Computed values

Fe$_{3}$Pt (space group P2/m) by PBE => density 11.52 g/cm³, mean distance to the nearest neighbour 2.506 Å, lattice constant a 2.616 Å, lattice constant b 4.094 Å, lattice constant c 4.989 Å, β of the conventional cell 101.9 °
PdCo (space group P$\bar{6}$m2) by PBEsol => density 10.75 g/cm³, mean distance to the nearest neighbour 2.596 Å, lattice constant a 2.652 Å, lattice constant c 4.194 Å, mean distance from the Pd site to its 12 nearest neighbours 2.624 Å
PbSnSi$_{6}$ (space group R3m) by PBEsol => density 4.351 g/cm³, mean distance to the nearest neighbour 2.443 Å, lattice constant a 8.143 Å, lattice constant c 9.858 Å, mean distance from the Pb site to its 4 nearest neighbours 2.633 Å
B2AlAsSb2 (space group P3m1) by PBEsol => density 5.188 g/cm³, mean distance to the nearest neighbour 2.232 Å, lattice constant a 3.787 Å, lattice constant c 9.460 Å, mean distance from the B site to its 4 nearest neighbours 2.274 Å
In$_{2}$Te$_{3}$ (space group Immm) by PBE+D3(BJ) => density 6.794 g/cm³, mean distance to the nearest neighbour 3.060 Å, lattice constant a 4.376 Å, lattice constant b 6.189 Å, lattice constant c 22.11 Å, shortest distance from In to another atom 3.007 Å; vs measured: In2Te3 (F-43m): density = 5.8 g/cm³
GeSi$_{5}$C$_{6}$ (space group P3m1) by LDA => density 3.774 g/cm³, mean distance to the nearest neighbour 1.885 Å, lattice constant a 3.089 Å, lattice constant c 15.18 Å, mean distance from the Ge site to its 4 nearest neighbours 1.930 Å
Mg$_{6}$As$_{3}$P (space group R$\bar{3}$m) by PBEsol => density 2.914 g/cm³, mean distance to the nearest neighbour 2.615 Å, lattice constant a 8.592 Å, lattice constant c 10.73 Å, mean distance from the Mg site to its 4 nearest neighbours 2.649 Å
ZrSnO4 (space group Cmmm) by PBE => density 5.877 g/cm³, mean distance to the nearest neighbour 2.102 Å, lattice constant a 6.878 Å, lattice constant b 6.943 Å, lattice constant c 3.242 Å, mean distance from the Zr site to its 6 nearest neighbours 2.111 Å
SnHf$_{2}$GeO$_{8}$ (space group C2/m) by PBEsol => density 8.900 g/cm³, mean distance to the nearest neighbour 2.026 Å, lattice constant a 12.46 Å, lattice constant b 3.435 Å, lattice constant c 5.959 Å, β of the conventional cell 98.27 °
AgMgC$_{2}$ (space group P$\bar{6}$m2), under an applied pressure of 6 GPa by PBE => density 4.637 g/cm³, mean distance to the nearest neighbour 1.970 Å, mean distance from the C site to its 2 nearest neighbours 1.313 Å
ω-Ti by PBEsol => density 4.850 g/cm³, mean distance to the nearest neighbour 2.666 Å, lattice constant a 4.506 Å, lattice constant c 2.796 Å, shortest distance from Ti to another atom 2.602 Å; vs measured: a = 4.625, c = 2.813 Å (ω, hexagonal, 298 K); Ti (phase not stated): density = 4510 kg/m³ (100 K)
Ga$_{3}$Sc$_{2}$Y$_{3}$N$_{8}$ (space group Cm) by r²SCAN => density 5.511 g/cm³, mean distance to the nearest neighbour 2.049 Å, lattice constant a 22.43 Å, lattice constant b 3.300 Å, lattice constant c 5.521 Å, β of the conventional cell 91.76 °
ReO3-type WO$_{3}$, -1.5% biaxial strain parallel to (001) by PBEsol => density 7.242 g/cm³, mean distance to the nearest neighbour 1.877 Å, shortest distance from O to its first shell of neighbours 1.869 Å, longest distance from O to its first shell of neighbours 1.902 Å, strain normal to the (001) plane 0.216 %; vs measured: unstrained WO3 (P21/c): density = 7.16 g/cm³
Ag$_{3}$HBr$_{2}$ (space group P$\bar{3}$m1) by PBE => density 6.817 g/cm³, mean distance to the nearest neighbour 2.610 Å, lattice constant a 3.753 Å, lattice constant c 9.673 Å, mean distance from the H site to its 6 nearest neighbours 2.351 Å
SnSi5N8 (space group Pm) by r²SCAN => density 3.897 g/cm³, mean distance to the nearest neighbour 1.748 Å, lattice constant a 7.715 Å, lattice constant b 2.985 Å, lattice constant c 7.855 Å, β of the conventional cell 119.0 °
cubic NbC by r²SCAN => density 7.745 g/cm³, mean distance to the nearest neighbour 2.241 Å, lattice constant a 4.481 Å, mean distance from the C site to its 6 nearest neighbours 2.241 Å; vs measured: density = 7.82 g/cm³ (cubic, 298 K), a = 4.471 Å (before irradiation)
SnCS4 (space group C2/m) by PBEsol => density 3.074 g/cm³, mean distance to the nearest neighbour 1.939 Å, lattice constant a 12.17 Å, lattice constant b 6.068 Å, lattice constant c 7.586 Å, β of the conventional cell 92.97 °
PbZrSe3 (space group P4mm) by PBE => density 5.630 g/cm³, mean distance to the nearest neighbour 2.651 Å, lattice constant a 5.119 Å, lattice constant c 6.024 Å, mean distance from the Se site to its first shell of neighbours 2.639 Å
Zn$_{2}$RuRh (space group Fm$\bar{3}$m) by PBE => density 10.06 g/cm³, mean distance to the nearest neighbour 2.618 Å, lattice constant a 6.047 Å, mean distance from the Rh site to its 8 nearest neighbours 2.618 Å
Ti$_{2}$Ni (space group Fm$\bar{3}$m) by PBEsol => density 5.345 g/cm³, mean distance to the nearest neighbour 2.498 Å, lattice constant a 5.768 Å, mean distance from the Ti site to its 4 nearest neighbours 2.498 Å
Fe2PtPd (space group Cmcm) by PBE => density 12.33 g/cm³, mean distance to the nearest neighbour 2.681 Å
TiWRh2 (space group P4/mmm) by PBEsol => density 12.58 g/cm³, mean distance to the nearest neighbour 2.709 Å, lattice constant a 2.780 Å, lattice constant c 7.472 Å, mean distance from the Rh site to its 13 nearest neighbours 2.810 Å
Sr$_{2}$BaPAs (space group P4mm) by PBE => density 3.323 g/cm³, mean distance to the nearest neighbour 2.997 Å, lattice constant a 5.345 Å, lattice constant c 7.318 Å, mean distance from the Sr site to its 4 nearest neighbours 3.077 Å
CaSn2O3 (space group P4/nmm) by rev-vdW-DF2 => density 5.327 g/cm³, mean distance to the nearest neighbour 2.250 Å, lattice constant a 4.021 Å, lattice constant c 12.55 Å, mean distance from the Ca site to its 4 nearest neighbours 2.204 Å
ZrC (space group P6$_{3}$/mmc) by PBEsol => density 5.687 g/cm³, mean distance to the nearest neighbour 2.228 Å, lattice constant a 3.859 Å, lattice constant c 4.674 Å, mean distance from the Zr site to its 4 nearest neighbours 2.255 Å; vs measured: ZrC (Fm-3m): density = 6.7 g/cm³ (theoretical density)
BiIn$_{2}$Au$_{2}$ (space group P3m1) by PBE => density 10.76 g/cm³, mean distance to the nearest neighbour 2.885 Å, lattice constant a 4.676 Å, lattice constant c 13.57 Å, mean distance from the Au site to its first shell of neighbours 3.124 Å
AlInSb$_{2}$ (space group R3m) by PBE => density 4.816 g/cm³, mean distance to the nearest neighbour 2.739 Å, lattice constant a 4.545 Å, lattice constant c 22.28 Å, mean distance from the In site to its 4 nearest neighbours 2.834 Å
Pt$_{2}$Fe$_{3}$ (space group P4/mmm), AFM, alternating (110) planes by PBEsol => density 14.50 g/cm³, mean distance to the nearest neighbour 2.559 Å
InBN$_{2}$ (space group Cm) by rev-vdW-DF2 => density 4.780 g/cm³, mean distance to the nearest neighbour 1.674 Å, lattice constant a 15.28 Å, lattice constant b 2.797 Å, lattice constant c 9.576 Å, β of the conventional cell 128.5 °
Ge$_{4}$SSe$_{7}$ (space group Pm) by r²SCAN+D3(BJ) => density 5.392 g/cm³, mean distance to the nearest neighbour 2.518 Å, lattice constant a 6.183 Å, lattice constant b 3.571 Å, lattice constant c 12.21 Å, β of the conventional cell 90.07 °
YKCs$_{2}$Cl$_{6}$ (space group Fm$\bar{3}$m) by PBEsol => density 2.956 g/cm³, mean distance to the nearest neighbour 2.900 Å, lattice constant a 11.09 Å, mean distance from the K site to its 6 nearest neighbours 2.942 Å; vs measured: a = 11.128 Å (elpasolite (cubic K2NaAlF6 type), powder X-ray diffraction)
Mn$_{2}$Fe (space group P$\bar{3}$m1) by PBE (remark: doubtful) => density 8.686 g/cm³, mean distance to the nearest neighbour 2.459 Å, lattice constant a 2.461 Å, lattice constant c 6.042 Å, mean distance from the Mn site to its 12 nearest neighbours 2.464 Å